DFT results

1. electron-attachment-induced fragmentation of vapor-phase MnH(CO)5 into Mn(CO)5⁻ and neutral H: B2GP-PLYP-D3(BJ)//ωB97X-D3(BJ) (remark: not checked against measurements; the double hybrid and the other functionals disagree) thermochemical onset at 0 K -1.13 eV
2. ionizing electron–Zn(O2CH) collision yielding neutral Zn, a rearranged O2CH cation and 2 free electrons in the gas phase: CCSD(T)//ωB97X-D3(BJ) (remark: not checked against measurements) thermochemical onset at 0 K 9.79 eV
3. electron-attachment-induced fragmentation of vapor-phase CF3CH2OH into CF2CH2OH⁻ and neutral F, parent molecule: 2,2,2-trifluoroethanol: CCSD(T)//ωB97X-D3(BJ) (remark: not checked against measurements) thermochemical onset at 0 K 4.23 eV
4. the gas-phase dissociative electron attachment e⁻ + S(O)H → SH⁻ + O: r2SCAN-D4//ωB97X-D3(BJ) (remark: not checked against measurements) thermochemical onset at 0 K 2.17 eV
5. gas-phase dissociative ionization e⁻ + SeMeCl → SeCl + CH3⁺ + 2 e⁻: CCSD(T)//ωB97X-D3(BJ) (remark: not checked against measurements) thermochemical onset at 0 K 12.40 eV
6. gas-phase dissociative electron attachment e⁻ + GaF3(OMe2) → GaF3⁻ + Me2O: B2GP-PLYP-D3(BJ)//ωB97X-D3(BJ) (remark: not checked against measurements) thermochemical onset at 0 K -0.46 eV
7. polar dissociation of an isolated CoCl(CO)2 molecule to CoCl(CO)⁻ and CO⁺ by electron impact: CCSD(T)//ωB97X-D3(BJ) (remark: not checked against measurements) thermochemical onset at 0 K 12.97 eV
8. gas-phase dissociative electron attachment e⁻ + Te(NH2)(NEtMe) → Te(NEtMe)⁻ + NH2: r2SCAN-D4//ωB97X-D3(BJ) (remark: not checked against measurements) thermochemical onset at 0 K 0.44 eV
9. gas-phase ion-pair formation e⁻ + ZnMe(SH) → Zn(SH)⁻ + CH3⁺ + e⁻: B2GP-PLYP-D3(BJ)//ωB97X-D3(BJ) (remark: not checked against measurements) thermochemical onset at 0 K 11.12 eV
10. gas-phase EI fragmentation CFBr2I + e⁻ → [CFBrI]⁺ + Br + 2e⁻: B2GP-PLYP-D3(BJ)//ωB97X-D3(BJ) (remark: this method's mean absolute error is over its lab check's limit) thermochemical onset at 0 K 10.21 eV
11. the gas-phase dissociative ionization e⁻ + N2 → N⁺ + N + 2 e⁻, parent molecule: nitrogen: CCSD(T)//ωB97X-D3(BJ) thermochemical onset at 0 K 24.06 eV
12. dissociative electron ionization of gaseous GeH2(OH2) to GeH2⁺ (as an ion–neutral complex), H2O and 2 electrons: CCSD(T)//ωB97X-D3(BJ) (remark: not checked against measurements) thermochemical onset at 0 K 9.33 eV
13. gas-phase DEA pathway from Ba(OH)2 to the fragment anion OH⁻ and its neutral counterpart Ba(OH): ωB97M-V//ωB97X-D3(BJ) (remark: not checked against measurements) thermochemical onset at 0 K 2.87 eV
14. gas-phase dissociative ionization e⁻ + Ru(CO)4(SMe2) → Ru(CO)4⁺ + Me2S + 2 e⁻: r2SCAN-D4//ωB97X-D3(BJ) (remark: not checked against measurements) thermochemical onset at 0 K 8.89 eV
15. the gas-phase ion-pair formation e⁻ + AsH(NHMe)2 → As(NHMe)2⁺ + H⁻ + e⁻: PBE0-D3(BJ)//ωB97X-D3(BJ) (remark: not checked against measurements) thermochemical onset at 0 K 8.14 eV
16. F⁻ formation from gaseous BiF5 by electron-induced ion-pair dissociation, leaving BiF4⁺: ωB97M-V//ωB97X-D3(BJ) (remark: not checked against measurements) thermochemical onset at 0 K 10.50 eV
17. dissociative ionization of gaseous SiCl3(OSiH3) to SiCl3⁺ + SiH3O + 2e⁻ by electron impact: r2SCAN-D4//ωB97X-D3(BJ) (remark: not checked against measurements) thermochemical onset at 0 K 13.41 eV
18. the gas-phase dissociative electron attachment e⁻ + SnMe2 → SnMe + CH3⁻: B2GP-PLYP-D3(BJ)//ωB97X-D3(BJ) (remark: not checked against measurements) thermochemical onset at 0 K 2.36 eV
19. NCO⁻ formation from gaseous GeCl3(NCO) by electron-induced ion-pair dissociation, leaving GeCl3⁺: ωB97M-V//ωB97X-D3(BJ) (remark: not checked against measurements) thermochemical onset at 0 K 8.85 eV
20. the gas-phase ion-pair formation e⁻ + Ru(CO)3(N2) → Ru(CO)3⁻ + N2⁺ + e⁻: ωB97M-V//ωB97X-D3(BJ) (remark: not checked against measurements; unsure, as CCSD(T) disagrees) thermochemical onset at 0 K 15.17 eV
21. H⁻ formation from gaseous RuH(CO) by electron-induced ion-pair dissociation, leaving Ru(CO)⁺: r2SCAN-D4//ωB97X-D3(BJ) (remark: not checked against measurements) thermochemical onset at 0 K 9.95 eV
22. gas-phase DEA pathway of HfCl3(NSi2H6) with HfCl3⁻ as the ionic fragment and NSi2H6 as the neutral fragment: B2GP-PLYP-D3(BJ)//ωB97X-D3(BJ) (remark: not checked against measurements) thermochemical onset at 0 K 3.91 eV
23. gas-phase dissociative electron attachment e⁻ + AsH2(SiMe3) → AsH2 + SiMe3⁻: B2GP-PLYP-D3(BJ)//ωB97X-D3(BJ) (remark: not checked against measurements) thermochemical onset at 0 K 2.17 eV
24. gas-phase DEA reaction CF2ClCF2Cl + e⁻ → CF2ClCFCl + F⁻, parent molecule: 1,2-dichlorotetrafluoroethane: PBE0-D3(BJ)//ωB97X-D3(BJ) (remark: not checked against measurements) thermochemical onset at 0 K 1.52 eV
25. e⁻ + Si2H6 → [SiH3]⁻ + SiH3 (DEA, gas phase): ωB97M-V//ωB97X-D3(BJ) (remark: not checked against measurements) thermochemical onset at 0 K 1.84 eV
26. the gas-phase dissociative ionization e⁻ + IrF(NH2) → IrF + NH2⁺ + 2 e⁻: ωB97M-V//ωB97X-D3(BJ) (remark: not checked against measurements; includes a large, rough spin-orbit shift; a ground state's spin is unsure) thermochemical onset at 0 K 14.73 eV
27. the gas-phase dissociative ionization e⁻ + MnI2 → MnI + I⁺ + 2 e⁻: ωB97M-V//ωB97X-D3(BJ) (remark: not checked against measurements; includes a large, rough spin-orbit shift) thermochemical onset at 0 K 13.59 eV
28. gas-phase dissociative ionization e⁻ + SnMe(NMe2) → SnMe⁺ + NMe2 + 2 e⁻: CCSD(T)//ωB97X-D3(BJ) (remark: not checked against measurements) thermochemical onset at 0 K 9.60 eV
29. gas-phase dissociative electron attachment e⁻ + InMe(OMe) → InMe⁻ + OCH3: r2SCAN-D4//ωB97X-D3(BJ) (remark: not checked against measurements) thermochemical onset at 0 K 1.60 eV
30. gas-phase DEA pathway of TiCl3(OSiH3) with TiCl3⁻ as the ionic fragment and SiH3O as the neutral fragment: B2GP-PLYP-D3(BJ)//ωB97X-D3(BJ) (remark: not checked against measurements) thermochemical onset at 0 K 2.98 eV
31. Br⁻ formation from gaseous MoBr(CO)3 by electron-induced ion-pair dissociation, leaving Mo(CO)3⁺: r2SCAN-D4//ωB97X-D3(BJ) (remark: not checked against measurements) thermochemical onset at 0 K 7.99 eV
32. gas-phase dissociative electron attachment e⁻ + Ta(OMe)2 → Ta(OMe) + OCH3⁻: ωB97M-V//ωB97X-D3(BJ) (remark: not checked against measurements; a ground state's spin is unsure) thermochemical onset at 0 K 3.96 eV